{"compound": "Ca5Pt4 intermetallic", "space_group": "C2/m", "method": "r²SCAN", "bulk modulus [GPa]": 62}
{"compound": "Mg17PtAl11 intermetallic", "space_group": "Cm", "method": "r²SCAN", "bulk modulus [GPa]": 58}